Simulation summary

Calculations on MnFe3Zn2Al2 (Fmmm) with r²SCAN yield an average bond length from Mn to its 12 closest atoms of 2.635 Å.

Calculations on Pd4Mn5PtNi4 (Amm2) with GGA-PBEsol (remark: not the ground state) yield an average bond length from Mn to its 12 closest atoms of 2.686 Å.

Calculations on MnFe3PdNi5 (Pmm2) with GGA-PBEsol yield an average bond length from Mn to its 12 closest atoms of 2.506 Å.

Calculations on Mn3FeZn2Al2 (Fmmm) with r²SCAN yield an average bond length from Mn to its 12 closest atoms of 2.661 Å.

With GGA-PBEsol, we obtain for MnFe5Pt2Ni8 (P1) an average bond length from Mn to its 12 closest atoms of 2.540 Å.

Calculations on Pd2Mn2PtNi2 (Amm2) with GGA-PBEsol (remark: not the ground state) yield an average bond length from Mn to its 12 closest atoms of 2.675 Å.